Crystal & System & Functional & Remark & Result \\
\hline
amorphous In-Ga-Zn oxide (In:Ga:Zn = 3:2:1) & O atom (bonded to 1 In, 1 Ga and 1 Zn at 1.84 to 2.00 Å), defect-free, quenched sample 1 & r2SCAN with semicore states & such values missed their lab check; a learned potential made the glass & quadrupole coupling C_Q of ¹⁷O 5.44 MHz \\
low-density a-InGaZnO$_{4}$ model with ρ = 5.53 g·cm⁻³ & O atom (bonded to 2 Ga and 1 Zn; 3.87 Å from the defect) at an O vacancy (charge +2; the missing O was bonded to 1 Ga and 3 Zn; nearest metals Ga at 2.3 Å, Zn at 2.6 Å, Zn at 3.1 Å, Zn at 3.5 Å and Ga at 3.6 Å) & r2SCAN & such values missed their lab check; a learned potential made the glass & quadrupole coupling C_Q of ¹⁷O 5.76 MHz; field-gradient asymmetry η 0.26 \\
amorphous In-Zn oxide (In:Zn = 1:2) & O atom (bonded to 4 In at 2.17 to 2.37 Å), defect-free, quenched sample 2 & r2SCAN & such values missed their lab check; a learned potential made the glass & quadrupole coupling C_Q of ¹⁷O 4.49 MHz; field-gradient asymmetry η 0.39 \\
amorphous oxide with a metal composition of In:Ga:Zn = 5:1:6 & O atom (of a hydroxyl; neighbours Zn at 2.08 Å (which has 4 O), Zn at 2.13 Å (5 O), Zn at 2.16 Å (5 O); H at 0.978 Å; 0.98 Å from the defect) at interstitial H (charge -1; as a hydroxyl; nearest metals Zn at 2.3 Å, Zn at 2.4 Å, Zn at 2.8 Å, Zn at 2.8 Å and In at 2.8 Å) & HSE06 on r2SCAN geometries & such values missed their lab check; a learned potential made the glass; it may ionize in a larger cell; metals trap two of the electrons, and in HSE06 such forms are almost never as stable as charge +1; includes a lasting rearrangement of the glass & quadrupole coupling C_Q of ¹⁷O -5.37 MHz; field-gradient asymmetry η 0.43 \\
amorphous In-Ga-O with In:Ga = 1:5 & O atom (bonded to 3 Ga; 3.33 Å from the defect) at an O vacancy holding two H (charge 0; as two H on metals; the missing O was bonded to 1 In and 3 Ga; nearest metals Ga at 2.1 Å, Ga at 2.1 Å, In at 2.3 Å, Ga at 2.8 Å and In at 3.5 Å) & HSE06 on r2SCAN geometries & such values missed their lab check; a learned potential made the glass & quadrupole coupling C_Q of ¹⁷O 5.79 MHz \\
amorphous oxide with a metal composition of In:Ga:Zn = 10:1:1 & O atom (bonded to 2 In, 1 Ga and 1 Zn at 1.83 to 2.33 Å), defect-free, quenched sample 2 & r2SCAN & such values missed their lab check; a learned potential made the glass & quadrupole coupling C_Q of ¹⁷O 3.42 MHz; field-gradient asymmetry η 0.36 \\
amorphous oxide with a metal composition of In:Ga:Zn = 4:2:3 & O atom (bonded to 2 In and 2 Zn; 3.24 Å from the defect) at an O vacancy holding one H (charge -1; as H on metal; the missing O was bonded to 2 In and 2 Zn; nearest metals In at 2.1 Å, Zn at 2.2 Å, Zn at 2.3 Å, In at 2.4 Å and In at 2.8 Å) & LAK on r2SCAN geometries & such values missed their lab check; a learned potential made the glass; it may ionize in a larger cell; metals trap two of the electrons, and in HSE06 such forms are almost never as stable as charge +1 & quadrupole coupling C_Q of ¹⁷O -1.48 MHz \\
In$_{2}$O$_{3}$ in the amorphous state & O atom (bonded to 4 In; 3.05 Å from the defect) at an O vacancy (charge +2; the missing O was bonded to 3 In; nearest metals In at 2.5 Å, In at 2.9 Å, In at 3.2 Å, In at 3.6 Å and In at 3.8 Å) & HSE06 on r2SCAN geometries & such values missed their lab check; a learned potential made the glass; includes a lasting rearrangement of the glass & quadrupole coupling C_Q of ¹⁷O 2.82 MHz \\
amorphous Ga-Zn oxide (Ga:Zn = 5:1) & O atom (bonded to 3 Ga; 3.35 Å from the defect) at an O vacancy (charge +2; the missing O was bonded to 1 Ga and 2 Zn; nearest metals Ga at 2.3 Å, Zn at 2.9 Å, Ga at 2.9 Å, Zn at 2.9 Å and Ga at 3.3 Å) & r2SCAN & such values missed their lab check; a learned potential made the glass & quadrupole coupling C_Q of ¹⁷O 5.72 MHz; field-gradient asymmetry η 0.78 \\
amorphous oxide with a metal composition of In:Ga:Zn = 3:1:1 & O atom (bonded to 1 In and 2 Ga at 1.82 to 2.13 Å), defect-free, quenched sample 1 & r2SCAN with semicore states & such values missed their lab check; a learned potential made the glass & quadrupole coupling C_Q of ¹⁷O 3.75 MHz \\
amorphous In-Ga-O with In:Ga = 3:1 & O atom (bonded to 4 In; 3.74 Å from the defect) at an O vacancy (charge 0; the missing O was bonded to 3 In and 1 Ga; nearest metals In at 1.9 Å, In at 2.2 Å, In at 2.5 Å, Ga at 3.1 Å and Ga at 3.5 Å) & HSE06 on r2SCAN geometries & such values missed their lab check; a learned potential made the glass; it may ionize in a larger cell; includes a lasting rearrangement of the glass; the sign means little, as η is near 1 & quadrupole coupling C_Q of ¹⁷O 2.39 MHz \\
amorphous oxide with a metal composition of In:Ga:Zn = 1:1:4 & O atom (bonded to 3 In and 1 Zn; 2.74 Å from the defect) at an O vacancy holding one H (charge -1; as H on metal; the missing O was bonded to 1 In and 3 Zn; nearest metals Zn at 1.6 Å, Zn at 1.8 Å, In at 2.0 Å, Zn at 2.1 Å and Zn at 3.5 Å) & r2SCAN & such values missed their lab check; a learned potential made the glass; it may ionize in a larger cell; metals trap two of the electrons, and in HSE06 such forms are almost never as stable as charge +1 & quadrupole coupling C_Q of ¹⁷O 2.03 MHz; field-gradient asymmetry η 0.81 \\
amorphous oxide with a metal composition of In:Ga:Zn = 2:2:1 & O atom (bonded to 3 In and 1 Zn; 2.92 Å from the defect) at interstitial H (charge -1; as H on metal; nearest metals Ga at 1.8 Å, In at 1.9 Å, Ga at 2.8 Å, In at 3.1 Å and In at 3.3 Å) & HSE06 on r2SCAN geometries & such values missed their lab check; a learned potential made the glass; usually not the lowest form at this charge; the sign means little, as η is near 1 & quadrupole coupling C_Q of ¹⁷O -2.83 MHz \\
amorphous oxide with a metal composition of In:Ga:Zn = 1:1:2 & O atom (bonded to 1 In and 3 Zn; 2.99 Å from the defect) at interstitial H (charge +1; as a hydroxyl; nearest metals Zn at 2.2 Å, Zn at 2.4 Å, Zn at 2.5 Å, Ga at 2.5 Å and In at 2.7 Å) & LAK on r2SCAN geometries & such values missed their lab check; a learned potential made the glass; the sign means little, as η is near 1 & quadrupole coupling C_Q of ¹⁷O -1.73 MHz \\
amorphous oxide with a metal composition of In:Ga:Zn = 1:3:6 & O atom (bonded to 1 In, 1 Ga and 1 Zn; 2.72 Å from the defect) at interstitial H (charge -1; as H on metal; nearest metals Ga at 1.6 Å, Zn at 2.0 Å, Zn at 2.1 Å, Zn at 3.2 Å and Zn at 3.3 Å) & r2SCAN & such values missed their lab check; a learned potential made the glass; usually not the lowest form at this charge & quadrupole coupling C_Q of ¹⁷O 3.93 MHz; field-gradient asymmetry η 0.58 \\
amorphous oxide with a metal composition of In:Ga:Zn = 1:4:1 & O atom (bonded to 1 In and 2 Ga; 3.28 Å from the defect) at an O vacancy holding one H (charge +1; as H on metal; the missing O was bonded to 1 In and 2 Ga; nearest metals Ga at 1.9 Å, In at 2.5 Å, Ga at 2.9 Å, Ga at 2.9 Å and Ga at 3.3 Å) & HSE06 on r2SCAN geometries & such values missed their lab check; a learned potential made the glass & quadrupole coupling C_Q of ¹⁷O 5.38 MHz \\
Ga$_{2}$O$_{3}$ in the amorphous state & O atom (bonded to 4 Ga; 3.29 Å from the defect) at an O vacancy holding one H (charge -1; as H on metal; the missing O was bonded to 3 Ga; nearest metals Ga at 1.8 Å, Ga at 1.9 Å, Ga at 2.4 Å, Ga at 3.3 Å and Ga at 3.6 Å) & LAK on r2SCAN geometries & such values missed their lab check; a learned potential made the glass; metals trap two of the electrons, and in HSE06 such forms are almost never as stable as charge +1; the sign means little, as η is near 1 & quadrupole coupling C_Q of ¹⁷O 2.65 MHz \\
amorphous oxide with a metal composition of In:Ga:Zn = 1:2:1 & O atom (bonded to 1 In, 1 Ga and 1 Zn at 1.86 to 2.24 Å), defect-free, quenched sample 3 & r2SCAN with semicore states & such values missed their lab check; a learned potential made the glass & quadrupole coupling C_Q of ¹⁷O 4.96 MHz \\
amorphous In-Zn-O with In:Zn = 1:5 & O atom (bonded to 2 In and 2 Zn; 3.46 Å from the defect) at an O vacancy (charge 0; the missing O was bonded to 3 In; nearest metals In at 1.8 Å, In at 1.9 Å, In at 2.3 Å, Zn at 3.1 Å and Zn at 3.2 Å) & LAK on r2SCAN geometries & such values missed their lab check; a learned potential made the glass & quadrupole coupling C_Q of ¹⁷O -2.39 MHz \\
amorphous oxide with a metal composition of In:Ga:Zn = 1:3:2 & O atom (bonded to 2 Ga and 1 Zn; 2.88 Å from the defect) at interstitial H (charge -1; as H on metal; nearest metals Zn at 1.6 Å, In at 2.1 Å, Ga at 2.4 Å, Ga at 3.1 Å and Ga at 3.2 Å) & HSE06 on r2SCAN geometries & such values missed their lab check; a learned potential made the glass; usually not the lowest form at this charge; includes a lasting rearrangement of the glass & quadrupole coupling C_Q of ¹⁷O 5.43 MHz \\
amorphous oxide with a metal composition of In:Ga:Zn = 5:1:3 & O atom (bonded to 3 In and 1 Zn; 2.65 Å from the defect) at an O vacancy holding two H (charge 0; as two H on metals; the missing O was bonded to 3 In and 1 Ga; nearest metals Ga at 1.9 Å, In at 2.3 Å, In at 2.3 Å, In at 2.4 Å and In at 3.5 Å) & r2SCAN & such values missed their lab check; a learned potential made the glass; the sign means little, as η is near 1 & quadrupole coupling C_Q of ¹⁷O 2.37 MHz; field-gradient asymmetry η 0.97 \\
amorphous oxide with a metal composition of In:Ga:Zn = 3:1:2 & O atom (neighbours Ga at 1.90 Å (which has 5 O), Zn at 1.91 Å (5 O), In at 2.08 Å (5 O); 2.57 Å from the defect) at an O vacancy (charge +2; the missing O was bonded to 3 In and 1 Zn; nearest metals In at 2.4 Å, In at 2.5 Å, In at 2.6 Å, Zn at 2.8 Å and In at 3.5 Å) & r2SCAN & such values missed their lab check; a learned potential made the glass & quadrupole coupling C_Q of ¹⁷O 4.82 MHz; field-gradient asymmetry η 0.71 \\
amorphous In-Zn oxide (In:Zn = 1:3) & O atom (bonded to 1 In and 2 Zn; 3.86 Å from the defect) at interstitial H (charge -1; as a hydroxyl; nearest metals Zn at 2.2 Å, Zn at 2.4 Å, Zn at 2.4 Å, In at 2.6 Å and Zn at 2.7 Å) & LAK on r2SCAN geometries & such values missed their lab check; a learned potential made the glass; it may ionize in a larger cell; metals trap two of the electrons, and in HSE06 such forms are almost never as stable as charge +1; includes a lasting rearrangement of the glass & quadrupole coupling C_Q of ¹⁷O 2.65 MHz \\
amorphous In-Ga oxide (In:Ga = 1:1) & O atom (bonded to 1 In and 2 Ga; 2.56 Å from the defect) at an O vacancy holding one H (charge -1; as H on metal; the missing O was bonded to 3 In; nearest metals In at 1.6 Å, In at 2.1 Å, Ga at 3.1 Å, In at 3.5 Å and In at 3.6 Å) & HSE06 on r2SCAN geometries & such values missed their lab check; a learned potential made the glass; it may ionize in a larger cell; metals trap two of the electrons, and in HSE06 such forms are almost never as stable as charge +1 & quadrupole coupling C_Q of ¹⁷O 6.53 MHz \\